Rb2TlBiF6 (I4/m) by the Bethe-Salpeter equation (on r2SCAN's bands) → BSE binding energy of the lowest singlet exciton 0.953 eV, energy of the first bright exciton relative to the lowest singlet exciton 0.000 meV, total oscillator strength of the first bright excitonic transition 3.21 per nm³, lowest bright exciton oscillator strength for optimally polarised light 9.6 per nm³, singlet–triplet energy gap ΔE$_{ST}$ 594.2 meV
CaMgNH (P3m1, trigonal), gap: G0W0 by the Bethe-Salpeter equation (on r2SCAN's bands) → BSE binding energy of the lowest singlet exciton 0.245 eV, energy of the first bright exciton relative to the lowest singlet 0.000 meV, total oscillator strength of the first bright excitonic transition 0.70 per nm³, lowest bright exciton oscillator strength for optimally polarised light 1.0 per nm³
LiAgCeCl$_6$ (P312, trigonal) by the Bethe-Salpeter equation (on r2SCAN's bands) → BSE binding energy of the lowest singlet exciton 1.039 eV, energy of the first bright exciton relative to the lowest singlet exciton 160 meV, total oscillator strength of the first bright excitonic transition 0.39 per nm³, lowest bright exciton oscillator strength for optimally polarised light 0.6 per nm³, singlet–triplet energy gap ΔE$_{ST}$ 40.6 meV
MgGeO$_3$ ilmenite by the Bethe-Salpeter equation (on r2SCAN's bands) → BSE binding energy of the lowest singlet exciton 0.420 eV, energy of the first bright exciton relative to the lowest singlet exciton 0.000 meV
ThO$_2$ (P$\bar{3}$m1, trigonal), gap: G0W0 by the Bethe-Salpeter equation (on r2SCAN's bands) → BSE binding energy of the lowest singlet exciton 1.067 eV, energy of the first bright exciton relative to the lowest singlet exciton 148 meV, total oscillator strength of the first bright excitonic transition 3.00 per nm³, singlet–triplet energy gap ΔE$_{ST}$ 185.7 meV
cubic BaZrO3 (Pm-3m) by the Bethe-Salpeter equation (on r2SCAN's bands) → BSE binding energy of the lowest singlet exciton 0.336 eV, energy of the first bright exciton relative to the lowest singlet exciton 19 meV, energy of the first non-dark singlet exciton relative to the lowest singlet 19 meV, total oscillator strength of the first bright excitonic transition 2.00 per nm³, lowest bright exciton oscillator strength for optimally polarised light 2.0 per nm³, singlet–triplet energy gap ΔE$_{ST}$ 24.4 meV
Na$_2$ZnSiO$_4$ (Pc, monoclinic) by the Bethe-Salpeter equation (on r2SCAN's bands) → BSE binding energy of the lowest singlet exciton 0.819 eV, energy of the first bright exciton relative to the lowest singlet exciton 228 meV, total oscillator strength of the first bright excitonic transition 0.28 per nm³, lowest bright exciton oscillator strength for optimally polarised light 0.8 per nm³, singlet–triplet energy gap ΔE$_{ST}$ 163.0 meV
KAgO (I4/mmm, tetragonal) by the Bethe-Salpeter equation (on r2SCAN's bands) → BSE binding energy of the lowest singlet exciton 0.790 eV, energy of the first bright exciton relative to the lowest singlet exciton 331 meV, energy of the first non-dark singlet exciton relative to the lowest singlet 331 meV, total oscillator strength of the first bright excitonic transition 0.43 per nm³, lowest bright exciton oscillator strength for optimally polarised light 0.6 per nm³, singlet–triplet energy gap ΔE$_{ST}$ 231.7 meV
Cs$_2$Zr$_3$O$_7$ (P$\bar{1}$, triclinic), gap: G0W0 by the Bethe-Salpeter equation (on r2SCAN's bands) → BSE binding energy of the lowest singlet exciton 1.312 eV, energy of the first bright exciton relative to the lowest singlet exciton 15 meV, energy of the first non-dark singlet exciton relative to the lowest singlet 0.000 meV, total oscillator strength of the first bright excitonic transition 0.13 per nm³, lowest bright exciton oscillator strength for optimally polarised light 0.4 per nm³, singlet–triplet energy gap ΔE$_{ST}$ 93.8 meV
HfO(ClO2)2 (C222) by the Bethe-Salpeter equation (on r2SCAN's bands) → BSE binding energy of the lowest singlet exciton 2.409 eV, energy of the first bright exciton relative to the lowest singlet exciton 1798 meV, energy of the first non-dark singlet exciton relative to the lowest singlet 526 meV, total oscillator strength of the first bright excitonic transition 0.19 per nm³, lowest bright exciton oscillator strength for optimally polarised light 0.6 per nm³, singlet–triplet energy gap ΔE$_{ST}$ 688.5 meV
Rb2(NO2)(OH)·H2O (Pm) by the Bethe-Salpeter equation (on r2SCAN's bands) → BSE binding energy of the lowest singlet exciton 4.295 eV, S$_1$–T$_1$ exciton energy gap 1050.9 meV
ZnSb$_2$O$_4$ (P4$_2$/mbc, tetragonal), gap: G0W0 by the Bethe-Salpeter equation (on r2SCAN's bands) → BSE binding energy of the lowest singlet exciton 0.457 eV, energy of the first bright exciton relative to the lowest singlet exciton 278 meV, energy of the first non-dark singlet exciton relative to the lowest singlet 183 meV, singlet–triplet energy gap ΔE$_{ST}$ 240.3 meV
Cs$_2$HgO$_2$ (I4/mmm, tetragonal) by the Bethe-Salpeter equation (on r2SCAN's bands) → BSE binding energy of the lowest singlet exciton 1.333 eV, singlet–triplet energy gap ΔE$_{ST}$ 408.0 meV
LiTaO2F2 (I-4m2), gap: G0W0 by the Bethe-Salpeter equation (on r2SCAN's bands) → BSE binding energy of the lowest singlet exciton 0.878 eV, energy of the first bright exciton relative to the lowest singlet exciton 0.000 meV, total oscillator strength of the first bright excitonic transition 5.53 per nm³, lowest bright exciton oscillator strength for optimally polarised light 8.3 per nm³, singlet–triplet energy gap ΔE$_{ST}$ 99.4 meV
LiAlH$_4$ (I4$_1$/a, tetragonal), gap: HSE06 by the Bethe-Salpeter equation (on r2SCAN's bands) → BSE binding energy of the lowest singlet exciton 0.567 eV, energy of the first bright exciton relative to the lowest singlet exciton 293 meV, total oscillator strength of the first bright excitonic transition 0.66 per nm³, lowest bright exciton oscillator strength for optimally polarised light 2.0 per nm³, singlet–triplet energy gap ΔE$_{ST}$ 173.2 meV
monoclinic ZnWO$_4$ by the Bethe-Salpeter equation (on r2SCAN's bands) → BSE binding energy of the lowest singlet exciton 0.500 eV, energy of the first bright exciton relative to the lowest singlet exciton 0.000 meV, energy of the first non-dark singlet exciton relative to the lowest singlet 0.000 meV, total oscillator strength of the first bright excitonic transition 0.51 per nm³, lowest bright exciton oscillator strength for optimally polarised light 1.5 per nm³, singlet–triplet energy gap ΔE$_{ST}$ 175.2 meV
MgCr$_2$O$_7$ (R$\bar{3}$, rhombohedral) by the Bethe-Salpeter equation (on r2SCAN's bands) → BSE binding energy of the lowest singlet exciton 2.458 eV, energy of the first bright exciton relative to the lowest singlet exciton 465 meV, total oscillator strength of the first bright excitonic transition 0.19 per nm³, singlet–triplet energy gap ΔE$_{ST}$ 464.3 meV
Ba$_2$OBr$_2$ (Ibam, orthorhombic) by the Bethe-Salpeter equation (on r2SCAN's bands) → BSE binding energy of the lowest singlet exciton 0.752 eV, energy of the first bright exciton relative to the lowest singlet exciton 435 meV, total oscillator strength of the first bright excitonic transition 0.19 per nm³, lowest bright exciton oscillator strength for optimally polarised light 0.6 per nm³, singlet–triplet energy gap ΔE$_{ST}$ 51.4 meV
KAlH$_4$ (I4$_1$/a, tetragonal) by the Bethe-Salpeter equation (on r2SCAN's bands) → BSE binding energy of the lowest singlet exciton 1.148 eV, energy of the first bright exciton relative to the lowest singlet exciton 115 meV, total oscillator strength of the first bright excitonic transition 4.74 per nm³, lowest bright exciton oscillator strength for optimally polarised light 7.1 per nm³, singlet–triplet energy gap ΔE$_{ST}$ 489.1 meV
CsTaB$_6$O$_{12}$ (R$\bar{3}$, rhombohedral), gap: G0W0 by the Bethe-Salpeter equation (on r2SCAN's bands) → BSE binding energy of the lowest singlet exciton 2.209 eV, energy of the first bright exciton relative to the lowest singlet exciton 159 meV, energy of the first non-dark singlet exciton relative to the lowest singlet 159 meV, total oscillator strength of the first bright excitonic transition 0.19 per nm³, lowest bright exciton oscillator strength for optimally polarised light 0.3 per nm³, singlet–triplet energy gap ΔE$_{ST}$ 202.8 meV
Cs$_2$LiInCl$_6$ (Fm$\bar{3}$m, cubic) by the Bethe-Salpeter equation (on r2SCAN's bands) → BSE binding energy of the lowest singlet exciton 0.939 eV, energy of the first bright exciton relative to the lowest singlet exciton 337 meV, total oscillator strength of the first bright excitonic transition 1.67 per nm³, singlet–triplet energy gap ΔE$_{ST}$ 179.7 meV
Na$_3$AsO$_2$S$_2$ (Cm, monoclinic), gap: G0W0 by the Bethe-Salpeter equation (on r2SCAN's bands) → BSE binding energy of the lowest singlet exciton 1.670 eV, energy of the first bright exciton relative to the lowest singlet exciton 652 meV, total oscillator strength of the first bright excitonic transition 0.22 per nm³, lowest bright exciton oscillator strength for optimally polarised light 0.7 per nm³, singlet–triplet energy gap ΔE$_{ST}$ 506.1 meV
BPO$_3$F$_2$ (Cc, monoclinic), gap: G0W0 by the Bethe-Salpeter equation (on r2SCAN's bands) → BSE binding energy of the lowest singlet exciton 1.559 eV, energy of the first bright exciton relative to the lowest singlet exciton 502 meV, energy of the first non-dark singlet exciton relative to the lowest singlet 0.000 meV, total oscillator strength of the first bright excitonic transition 0.11 per nm³, lowest bright exciton oscillator strength for optimally polarised light 0.3 per nm³, singlet–triplet energy gap ΔE$_{ST}$ 418.7 meV
ScBr3 (P63/mmc) by the Bethe-Salpeter equation (on r2SCAN's bands) → BSE binding energy of the lowest singlet exciton 0.844 eV, singlet–triplet energy gap ΔE$_{ST}$ 31.0 meV
beta-SeO$_2$ (Pmc2$_1$, orthorhombic) by the Bethe-Salpeter equation (on r2SCAN's bands) → BSE binding energy of the lowest singlet exciton 1.246 eV, energy of the first bright exciton relative to the lowest singlet exciton 0.000 meV, energy of the first non-dark singlet exciton relative to the lowest singlet 0.000 meV, total oscillator strength of the first bright excitonic transition 3.61 per nm³, lowest bright exciton oscillator strength for optimally polarised light 10.8 per nm³, singlet–triplet energy gap ΔE$_{ST}$ 481.7 meV
(NO$_2$)NO$_2$Cl$_2$F$_4$ (Pm, monoclinic) by the Bethe-Salpeter equation (on r2SCAN's bands) → BSE binding energy of the lowest singlet exciton 4.526 eV, energy of the first bright exciton relative to the lowest singlet exciton 3258 meV, total oscillator strength of the first bright excitonic transition 0.10 per nm³, lowest bright exciton oscillator strength for optimally polarised light 0.3 per nm³, S$_1$–T$_1$ exciton energy gap 1184.6 meV
Sn(NH$_2$)$_2$F$_2$ (C2/m, monoclinic) by the Bethe-Salpeter equation (on r2SCAN's bands) → BSE binding energy of the lowest singlet exciton 0.852 eV, energy of the first bright exciton relative to the lowest singlet exciton 676 meV, energy of the first non-dark singlet exciton relative to the lowest singlet 676 meV, singlet–triplet energy gap ΔE$_{ST}$ 216.1 meV
Li$_2$B$_2$O$_5$ (P2$_1$2$_1$2, orthorhombic), gap: G0W0 by the Bethe-Salpeter equation (on r2SCAN's bands) → BSE binding energy of the lowest singlet exciton 2.915 eV, energy of the first bright exciton relative to the lowest singlet exciton 1088 meV, energy of the first non-dark singlet exciton relative to the lowest singlet 0.000 meV, total oscillator strength of the first bright excitonic transition 0.27 per nm³, lowest bright exciton oscillator strength for optimally polarised light 0.8 per nm³, singlet–triplet energy gap ΔE$_{ST}$ 1120.1 meV
Hg2OCl (C2/m) by the Bethe-Salpeter equation (on r2SCAN's bands) → BSE binding energy of the lowest singlet exciton 0.244 eV
KAg$_2$TaS$_4$ (I$\bar{4}$2m, tetragonal) by the Bethe-Salpeter equation (on r2SCAN's bands) → BSE binding energy of the lowest singlet exciton 0.139 eV, energy of the first bright exciton relative to the lowest singlet exciton 0.000 meV, energy of the first non-dark singlet exciton relative to the lowest singlet 0.000 meV, total oscillator strength of the first bright excitonic transition 0.49 per nm³, lowest bright exciton oscillator strength for optimally polarised light 1.5 per nm³, singlet–triplet energy gap ΔE$_{ST}$ 14.0 meV
CsAcO2 (P63/mmc), gap: G0W0 by the Bethe-Salpeter equation (on r2SCAN's bands) → BSE binding energy of the lowest singlet exciton 0.451 eV
MgHgPO$_4$ (C2/c, monoclinic) by the Bethe-Salpeter equation (on r2SCAN's bands) → BSE binding energy of the lowest singlet exciton 1.086 eV, energy of the first bright exciton relative to the lowest singlet exciton 19 meV, energy of the first non-dark singlet exciton relative to the lowest singlet 0.000 meV, total oscillator strength of the first bright excitonic transition 2.81 per nm³, lowest bright exciton oscillator strength for optimally polarised light 8.4 per nm³, singlet–triplet energy gap ΔE$_{ST}$ 577.5 meV